{"compound": "Y2AgSn", "space_group": "P4/mmm", "method": "revTPSS", "remark": "doubtful: it includes the strain energy of another functional's geometry", "formation enthalpy [eV per atom]": -0.6}
{"compound": "SnHg3Se2Te2", "space_group": "Fmm2", "method": "GGA-PBEsol", "formation enthalpy [eV per atom]": -0.2}
{"compound": "HfNb5C3N3", "space_group": "P3m1", "method": "r²SCAN", "formation enthalpy [eV per atom]": -1.0}
{"compound": "TeO3", "space_group": "Pnna", "method": "r²SCAN", "formation enthalpy [eV per atom]": -0.9, "experiment": "TeO3 (R-3c): formation enthalpy -348 kJ/mol (298 K)"}
{"compound": "BaSF6", "space_group": "C2", "method": "LDA", "remark": "doubtful: it includes the strain energy of another functional's geometry", "formation enthalpy [eV per atom]": -2.6}
{"compound": "Na2YBiO4", "space_group": "P2/m", "method": "r²SCAN", "formation enthalpy [eV per atom]": -2.2}
{"compound": "NaCdP", "space_group": "F-43m", "method": "GGA-PBEsol", "formation enthalpy [eV per atom]": -0.3}
{"compound": "NbCu", "space_group": "P4/mmm", "method": "TPSS", "formation enthalpy [eV per atom]": 0.1}